Calculated properties

formula  symmetry  system  method  result
ZrCdCSe  #156  -2% strain applied along the [0001] axis  hybrid DFT (HSE06)  computed smallest direct gap 1.829 eV
ordered In₀.₈Al₀.₂P  #160  -1% strain applied along the [0001] axis  DFT (PBEsol)  lattice constant a 4.108 Å; lattice constant c 49.73 Å; density 4.395 g/cm³; mean distance to the nearest neighbour 2.482 Å; shortest distance from P to its first shell of neighbours 2.349 Å; longest distance from P to its first shell of neighbours 2.547 Å